DFT results

crystal; space group; functional; result
AsO6RhSr; P312, No. 149; r2SCAN+SOC; magnetic anisotropy ΔE -4.7 meV per magnetic atom
V5RhPd4; P4/mmm; r2SCAN+SOC; magnetic anisotropy ΔE 0.016 meV per magnetic atom
calcium manganese palladium arsenide CaMnPdAs2; I-4m2, No. 119; r2SCAN+SOC; magnetic anisotropy ΔE -0.12 meV per magnetic atom
hafnium vanadium germanide Hf3V2Ge3; P63/mcm, No. 193; r2SCAN+SOC; magnetic anisotropy ΔE -1.8 meV per magnetic atom
manganese cobalt boride MnCoB; Pnma, No. 62; r2SCAN+SOC; "magnetic anisotropy ΔE 0.11 meV per magnetic atom; anisotropy field 1.7 T"
CoRu2Al3; P4/mmm; r2SCAN+SOC; magnetic anisotropy ΔE 0.050 meV per magnetic atom
manganese chromium selenide Mn2CrSe6; C2/m, No. 12; r2SCAN+SOC; magnetic anisotropy ΔE 0.089 meV per magnetic atom
yttrium manganese ruthenium boride Y2MnRu5B2; P4/mbm, No. 127; r2SCAN+SOC; magnetic anisotropy ΔE -0.78 meV per magnetic atom
V2CuGa intermetallic; Pmmm, No. 47; r2SCAN+SOC; magnetic anisotropy ΔE 0.017 meV per magnetic atom
Sr4Mn3O10; I4/mmm; r2SCAN+SOC; magnetic anisotropy ΔE 0.013 meV per magnetic atom
GaRuO4; P21/c; r2SCAN+SOC; magnetic anisotropy ΔE 0.26 meV per magnetic atom
Fe2Co; I4/mmm; r2SCAN+SOC; magnetic anisotropy ΔE -0.0027 meV per magnetic atom